First-principles data

formula, space group, functional, result
YSe3, Cmcm, r2SCAN+rVV10, mean Bader basin volume (Y) 14.4 Å³; mean Bader basin volume (Se) 26.0 Å³
ZnIrLa, Pnma, r2SCAN, mean Bader basin volume (La) 20.7 Å³; mean Bader basin volume (Ir) 26.0 Å³; mean Bader basin volume (Zn) 15.4 Å³